Calculated properties

r2SCAN meta-GGA gives cubic ruthenium in Fm3̄m, no. 225 (under uniaxial compression along [100], all other stress components relaxed) (remark: run without spin, though a magnetic state lies lower at the highest stress; past the first instability in r2SCAN) a transverse strain (perpendicular to the load and to [010], at 10% compressive strain) of 3.9 %, a transverse strain (perpendicular to the load and to [010], at 12% compressive strain) of 4.9 %, a transverse strain (perpendicular to the load and to [010], at 14% compressive strain) of 6.2 %, a transverse strain (perpendicular to the load and to [010], at 14.5% compressive strain) of 6.6 %, a transverse strain (perpendicular to the load and to [010], at 15% compressive strain) of 7.0 % and a transverse strain (perpendicular to the load and to [010], at 15.5% compressive strain) of 7.4 %. r2SCAN meta-GGA gives an ordered alloy with silicon at a site fraction x = 1/16 on the germanium sublattice of germanium in Fd3̄m, no. 227 (neutral Ge₁₅Si supercell, space group R3m, uniaxial tension along [111], all other stress components relaxed) a transverse strain (along [1-10], at 15% tensile strain) of -1.2 %, a transverse strain (along [1-10], at 17.5% tensile strain) of -1.4 % and a transverse strain (along [1-10], at 20% tensile strain) of -1.5 %.